Simulation summary

DFT-PBEsol gives A15 Mo$_{3}$Si (No. 223) (DFT-r2SCAN optimised crystal structure) a specific Sharvin conductance, (001) plane of 0.794 ×10¹⁵ S/m², a specific Sharvin conductance, (110) plane of 0.760 ×10¹⁵ S/m² and a specific Sharvin conductance, (111) plane of 0.761 ×10¹⁵ S/m².